DFT results

ordered Ge0.25Si0.75 (#160), (11-20) surface plane, 9.7-Å-thick slab passivated with hydrogen by r2SCAN => ionization potential 4.73 eV